First-principles data

MACE-MPA-0 (machine-learned potential) run on Fe6Al2B (#189) finished: average volume per atom = 11.4 A^3/atom
WC run on Al6PAs3Sb2 (#6), neutral missing As atom (site 2 of 3), 24-atom cell finished: calculated HOMO-LUMO gap = 0.000 eV
DFT-HSE06 run on Ti2AgAl3 (P3m1) (remark: doubtful: it includes the strain energy of another functional's geometry) finished: formation energy = -0.11 eV per atom
MACE-MPA-0 (machine-learned potential) run on V2Ni3 (#63) finished: average volume per atom = 11.8 A^3/atom